DFT results

Li2TiSe3 [C2/m] by HSE06 -> calculated bandgap 1.11 eV
zincblende GaSb [F-43m] by HSE06 with spin-orbit coupling -> calculated bandgap 0.62 eV [measured: band gap 0.7 eV (sphalerite)]
KBa2SnBiH2(CN2) [P3m1] by HSE06 -> calculated bandgap 1.41 eV
Cu3ScO6 [Cmmm] by r2SCAN+U -> calculated bandgap 0.66 eV
N2O3 [P212121] by HSE06+D3 -> calculated bandgap 2.88 eV
SnTa2O6 [P-31m] by r2SCAN -> calculated bandgap 2.19 eV
NaAsSeS [Cc] by HSE06 -> calculated bandgap 1.56 eV
ordered Ga0.5Al0.5S [R3m] by DD-RSH-CAM with spin-orbit coupling -> calculated bandgap 2.55 eV